DFT results

Task: estimate the r2SCAN result for the (110) surface of Rh5Ta4 (I4/mmm, tetragonal) (terminated by 3 Rh, with 2 Ta beneath).
Answer: work function Φ 4.44 eV

In the lab, TiSi2 (Fddd) shows a work function of 4 eV (approximate mid-value of reported values).
Q: What does r2SCAN give for the (001) surface of C49 TiSi2 (Cmcm) (ending in half a plane of TiSi2 over TiSi2)?
A: The work function Φ is 4.59 eV.

Task: estimate the r2SCAN result for the (101) surface of C5HfZr4 (I4/mmm, tetragonal) (terminated by half a plane of C, with Zr, C, Zr, C and Hf beneath).
Answer: work function Φ 3.50 eV

Task: estimate the r2SCAN result for the (21-30) surface of Nb3Se4 (P6_3/m, hexagonal) (terminated by half a plane of Se, with Nb, Se, Nb, Nb, Se, 2 Se, Se, Nb and Nb beneath).
Answer: work function Φ 4.50 eV

Task: estimate the r2SCAN result for the (10-11) surface of Ni3AuSi6 (R-3m) (ending in half a plane of Ni over Si, Si, Si, Ni and Au).
Answer: work function Φ 4.74 eV

Task: estimate the r2SCAN result for the (001) surface of Ru2ScTa (P4/mmm, tetragonal) (Ru-terminated, with Ta beneath).
Answer: work function Φ 3.82 eV

Task: estimate the r2SCAN result for the (111) surface of L12 Ag3Mg (Ag3Mg-terminated, with Ag3Mg beneath).
Answer: work function Φ 4.29 eV

Q: What does r2SCAN give for the (10-1) surface of AuPdY2 (P2_1/m, monoclinic) (Pd-terminated, with Y beneath)?
A: The work function Φ is 3.19 eV.

Q: What does r2SCAN give for the (110) surface of Dy3SnC (Pm-3m) (ending in half a plane of Dy over DySnC)?
A: The work function Φ is 2.61 eV.

Q: What does r2SCAN give for the (001) surface of Al2Cu2Ni2TiZr (P-4m2, tetragonal) (ZrAl-terminated, with NiCu beneath)?
A: The work function Φ is 3.80 eV.

Q: What does r2SCAN give for the (100) surface of Cu2Sb-type manganese aluminum germanide (MnAlGe-terminated, with MnAlGe beneath)?
A: The work function Φ is 4.60 eV.

Task: estimate the r2SCAN result for the (010) surface of Tm-123 (TmBCO) (Ba2TmO3-terminated, with Cu3O4 beneath).
Answer: work function Φ 2.43 eV

Task: estimate the r2SCAN result for the (111) surface of BCeRh3 (Pm-3m, cubic) (B-terminated, with CeRh3 beneath).
Answer: work function Φ 4.15 eV

Task: estimate the r2SCAN result for the (001) surface of CaGaRh2Y (Imm2, orthorhombic) (Y-terminated, with Rh2Ga beneath).
Answer: work function Φ 2.46 eV

Q: What does r2SCAN give for the (10-11) surface of MnNb4S8 (P63/mmc) (ending in half a plane of S over Mn, 2 S, 2 S and 4 Nb)?
A: The work function Φ is 5.44 eV.

Q: What does r2SCAN give for the (102) surface of Mn2NbTa (P4/mmm, tetragonal) (Mn2NbTa-terminated, with Mn2NbTa beneath)?
A: The work function Φ is 4.63 eV.

Task: estimate the r2SCAN result for the (10-10) surface of Y3Mg3IrPdCu (P-6) (ending in half a plane of Mg over MgCu).
Answer: work function Φ 3.33 eV

Task: estimate the r2SCAN result for the (100) surface of Cr3Si-type Mo3Pt (Mo-terminated, with Mo2Pt beneath).
Answer: work function Φ 4.10 eV

Q: What does r2SCAN give for the (010) surface of Co3P2Y (Pmmn, orthorhombic) (Co-terminated, with P beneath)?
A: The work function Φ is 3.79 eV.

Task: estimate the r2SCAN result for the (100) surface of As2Ni4Y (P4_2/mnm, tetragonal) (Y-terminated, with Ni beneath).
Answer: work function Φ 2.83 eV

Task: estimate the r2SCAN result for the (11-20) surface of Pt4Zr3 (R-3, rhombohedral) (Zr-terminated, with Pt beneath).
Answer: work function Φ 3.59 eV

Task: estimate the r2SCAN result for the (001) surface of Sr3Tl5 (Cmcm, orthorhombic) (terminated by half a plane of Tl, with SrTl3 beneath).
Answer: work function Φ 3.58 eV

Q: What does r2SCAN give for the (10-12) surface of TlMo6O17 (P-3m1) (ending in O over O, O (out of TlO) and MoO)?
A: The work function Φ is 6.22 eV.

Q: What does r2SCAN give for the (100) surface of Y2MgCu2 (P4/mbm) (ending in Y over Cu)?
A: The work function Φ is 3.29 eV.